DFT results

When BiZn [Pbca] (biaxially strained by -0.8% in the (001) plane) is calculated with GGA-PBEsol, the DOS within ~0.4 eV of E<sub>F</sub> is 0.150 states/eV per atom, the strain energy is 0.893 meV/atom and the mean in-plane stress (negative in compression) is -0.618 GPa.